Computed values

MoCrO6 (space group Amm2), (001) plane strained biaxially by +0.75% by GGA-PBEsol -> hole effective mass m_h* harmonically averaged over directions 1.501 m₀, strain energy 0.785 meV/atom, mean in-plane stress (negative in compression) 1.405 GPa
pyrochlore-type La2Zr2O7, ε_[001] = -1.6%, uniaxial by GGA-PBEsol -> hole effective mass m_h* harmonically averaged over directions 0.805 m₀, strain energy 2.548 meV/atom, uniaxial stress (tension positive) -3.410 GPa
RbGeI3 (space group Pm-3m) by GGA-PBEsol (remark: doubtful: the gap is so narrow that the bands may be inverted) -> hole effective mass m_h* harmonically averaged over directions 0.022 m₀
HfZrGe2O8 (space group Amm2), constrained to the HfZrTi2O8 lattice by r2SCAN meta-GGA -> hole effective mass m_h* harmonically averaged over directions 2.062 m₀
AlBAs2 (space group I212121), -1% uniaxial strain along [001] by r2SCAN meta-GGA -> hole effective mass m_h* harmonically averaged over directions 0.273 m₀, strain energy 0.664 meV/atom, uniaxial stress (tension positive) -1.152 GPa
Al3As2Sb (space group P3m1), (10-10) plane strained biaxially by +1% by r2SCAN meta-GGA -> hole effective mass m_h* harmonically averaged over directions 0.255 m₀, strain energy 2.158 meV/atom, mean in-plane stress (negative in compression) 1.367 GPa
SiO2 (space group C2/c), +3% uniaxial strain along [001] by revPBE+D3(BJ) (remark: doubtful) -> hole effective mass m_h* harmonically averaged over directions 1.786 m₀
Sr3HfTi2O9 (space group P4/mmm), uniaxial strain ∥ [001]: +2.4%, transverse dimensions constant by r2SCAN+rVV10 -> hole effective mass m_h* harmonically averaged over directions 1.667 m₀
Tl2Te5 (space group I4/m) by LAK -> hole effective mass m_h* harmonically averaged over directions 0.391 m₀
Bi2Ga2Al2S9 (space group Pbam) by GGA-PBEsol -> hole effective mass m_h* harmonically averaged over directions 1.860 m₀
Ga2AlP2Sb (space group Imm2) by r2SCAN meta-GGA -> hole effective mass m_h* harmonically averaged over directions 0.214 m₀
BaSrTi2O6 (space group P4/mmm), (001) plane strained biaxially by +3% by GGA-PBE (remark: doubtful) -> hole effective mass m_h* harmonically averaged over directions 1.198 m₀
SiGe3C4 (space group P-43m), -1% uniaxial strain along [001] by GGA-PBEsol -> hole effective mass m_h* harmonically averaged over directions 0.508 m₀, strain energy 1.024 meV/atom, uniaxial stress (tension positive) -2.740 GPa
K2O6BrCl (space group R3m), +3.6% uniaxial strain along [1-100] by DFT-LDA -> hole effective mass m_h* harmonically averaged over directions 2.454 m₀
GaAlP2 (space group R3m), 6 GPa by GGA-PBEsol -> hole effective mass m_h* harmonically averaged over directions 0.279 m₀
KLaTi2O6 (space group Amm2), ε_[100] = +2%, uniaxial by GGA-PBEsol (remark: doubtful) -> hole effective mass m_h* harmonically averaged over directions 1.157 m₀
TiSiO4 (space group F-43m), 1.5 GPa by GGA-PBEsol (remark: doubtful) -> hole effective mass m_h* harmonically averaged over directions 1.628 m₀
ZrSi5C6 (space group P3m1) by GFN1-xTB (tight binding) -> hole effective mass m_h* harmonically averaged over directions 1.254 m₀, C11 347.5 GPa, C12 111.0 GPa, C13 81.37 GPa, C33 345.5 GPa
CsCu3S2 (space group P-3m1), ε_[1-100] = -3%, uniaxial by PBE+D3+SOC -> hole effective mass m_h* harmonically averaged over directions 0.717 m₀
MgCdZn2Te4 (space group P3m1) by GGA-PBEsol -> hole effective mass m_h* harmonically averaged over directions 0.234 m₀
zinc blende AlN, 3 GPa by WC (remark: doubtful) -> hole effective mass m_h* harmonically averaged over directions 0.664 m₀
ZnInAlO4 (space group Imma), ε_[010] = -3%, uniaxial by GGA-PBEsol (remark: doubtful) -> hole effective mass m_h* harmonically averaged over directions 1.773 m₀
AlB4N5 (space group R3m) by GGA-PBE -> hole effective mass m_h* harmonically averaged over directions 0.977 m₀
In3GaO6 (space group R3), (0001) biaxial strain, ε_∥ = +2%, ε_⊥ = 0 by r2SCAN meta-GGA -> hole effective mass m_h* harmonically averaged over directions 2.807 m₀, strain energy 13.00 meV/atom, mean in-plane stress (negative in compression) 8.738 GPa
Cs4MgAs2Cl12 (space group R-3m), -0.5% biaxial strain in the (10-10) plane by GGA-PBEsol (remark: doubtful) -> hole effective mass m_h* harmonically averaged over directions 1.826 m₀
rutile TiO2, (001) plane strained biaxially by +0.75% by GGA-PBEsol -> hole effective mass m_h* harmonically averaged over directions 3.904 m₀, strain energy 1.324 meV/atom, mean in-plane stress (negative in compression) 2.683 GPa; vs experimental value: unstrained TiO2 (anatase, I41/amd): hole mass 0.8 m_e
ZrTi3O8 (space group Cm), +2.4% biaxial strain in the (100) plane by r2SCAN+D3(BJ)-ATM (remark: doubtful) -> hole effective mass m_h* harmonically averaged over directions 5.439 m₀
Sn3SSe5, sheet by GGA-PBEsol -> hole effective mass m_h* harmonically averaged over directions 0.391 m₀
Sn2Ge3SiN8 (space group C2), (001) plane strained biaxially by +1.2% by PBE+D3 (remark: doubtful) -> hole effective mass m_h* harmonically averaged over directions 2.184 m₀
Li8HfO6 (space group R-3) by TASK -> hole effective mass m_h* harmonically averaged over directions 1.501 m₀
Y3Sc4N7 (space group R-3m), R-3m ordered phase, 43% dissimilar pairs by r2SCAN meta-GGA -> hole effective mass m_h* harmonically averaged over directions 0.367 m₀, configurational energy (R3m ordering taken as zero) -1.292 meV/atom
ScInN2 (space group Cm) by GGA-PBE -> hole effective mass m_h* harmonically averaged over directions 0.682 m₀